Calculated properties

* WC (P6̄m2, no. 187), B at an interstitial site, under 1 bar each of B2H6 and H2, if no compound forms: PBEsol on rescaled r2SCAN geometries (remark: not checked against measurements) log10 of the boron solubility (atoms per host atom) at 100 °C -3.4